{"compound": "TbZnSn2", "space_group": "P4/nmm", "method": "r2SCAN", "formation energy per atom [eV per atom]": -0.50}
{"compound": "KScGeBr6", "space_group": "P-31c", "method": "r2SCAN+rVV10", "formation energy per atom [eV per atom]": -1.49}
{"compound": "InSnBi2", "space_group": "Fm-3m", "method": "r2SCAN+rVV10", "formation energy per atom [eV per atom]": 0.14}
{"compound": "NaCe3S6", "space_group": "Cmc2_1", "method": "r2SCAN", "formation energy per atom [eV per atom]": -2.04}